Simulation summary

DFT-PBEsol gives Ti4AlSn [C2/m] a v_L (polycrystal) of 6.169 km/s, a v_t (polycrystal) of 3.422 km/s and a Debye characteristic temperature from elastic data of 440.9 K.

SevenNet-0 (machine-learned potential) predicts that cubic ErAu5 intermetallic [F-43m, cubic] has a v_L (polycrystal) of 2.900 km/s, a v_t (polycrystal) of 0.999 km/s and a Debye characteristic temperature from elastic data of 124.8 K.

PET-OMat-S (machine-learned potential) gives ZrCoAs [F-43m] a v_L (polycrystal) of 5.700 km/s, a v_t (polycrystal) of 3.321 km/s and a Debye characteristic temperature from elastic data of 430.2 K.

DFT-HSE06 gives cubic HfTiIr6 intermetallic [Fm-3m, cubic] a v_L (polycrystal) of 5.497 km/s, a v_t (polycrystal) of 3.222 km/s and a Debye characteristic temperature from elastic data of 434.6 K.

MACE-MPA-0 (machine-learned potential) gives cubic zirconium nickel boride ZrNi3B [Pm-3m, cubic] a v_L (polycrystal) of 5.210 km/s, a v_t (polycrystal) of 1.993 km/s and a Debye characteristic temperature from elastic data of 291.4 K.

DFT-PBEsol gives rhombohedral LaAuMn2 intermetallic [R3m, rhombohedral] (remark: not the ground state) a v_L (polycrystal) of 2.304 km/s, a v_t (polycrystal) of 1.363 km/s and a Debye characteristic temperature from elastic data of 162.3 K.

DFT-PBEsol gives orthorhombic Hf2ZrNb6Mo3 intermetallic [Cmmm, orthorhombic] a v_L (polycrystal) of 4.790 km/s, a v_t (polycrystal) of 2.182 km/s and a Debye characteristic temperature from elastic data of 280.3 K.

DFT-PBEsol predicts that orthorhombic Ta3NbRu2 intermetallic [Amm2, orthorhombic] has a v_L (polycrystal) of 4.915 km/s, a v_t (polycrystal) of 2.257 km/s and a Debye characteristic temperature from elastic data of 299.3 K.